DFT results

- an extra Ni atom in amorphous GeS2, charge -1, mean over cells' lowest sites: r²SCAN (remark: this method missed its lab check; a learned potential made the glass; the guest binds to a flaw of the glass in some cells) shortest interatomic distance from Ni 2.17 Å
- extra nickel atom in organosilicate glass (SiCOH) in which every Si bears one methyl group, charge -1, mean over cells' lowest sites: r²SCAN (remark: this method missed its lab check; the glass is a bond-switching model) shortest interatomic distance from Ni 1.81 Å
- gallium arsenide (GaAs) (F4̄3m, no. 216), Ni_Ga at the perfect screw dislocation, Burgers vector 1/2⟨110⟩, line along ⟨110⟩, core structure: glide set, reconstructed with a double period, one defect per 16.0 Å of line: r²SCAN nearest-neighbor distance of Ni in bulk, q = -1 2.35 Å, net charge on the nickel atom from Löwdin population analysis, for the bulk defect with total charge -1 0.81 e, Hirshfeld magnetic moment of Ni in the bulk in charge state -1 1.25 μB